| Crystal | Symmetry | Case | Theory | Calculated direct band gap [eV] |
|---|---|---|---|---|
| Be$_2$CdZn$_3$Te$_6$ | #156 | - | DD-r2SCANH | 2.547 |
| MgS$_2$ | #58 | - | MVS | 2.441 |
| MgCdHg$_3$S$_5$ | #160 | -4.5% biaxial strain in the (10-10) plane, other dimensions held | PBEsol+D3(BJ) | 0.486 |
| MgSO$_4$ | #63 | - | r2SCAN50 | 11.66 |